First-principles data

- InGaZnO4 quenched into the amorphous state at 3 K ps⁻¹, Ga atom (bonded to 5 O; 3.41 Å from the defect) at an O vacancy holding one H (charge -1; as H on metal; the missing O was bonded to 1 In, 1 Ga and 1 Zn; nearest metals In at 1.7 Å, Ga at 1.8 Å, Zn at 2.1 Å, Zn at 2.8 Å and Ga at 3.1 Å): HSE06 on r2SCAN geometries (remark: such values missed their lab check; a learned potential made the glass; metals trap two of the electrons, and in HSE06 such forms are almost never as stable as charge +1) ⁷¹Ga C_Q -19.1 MHz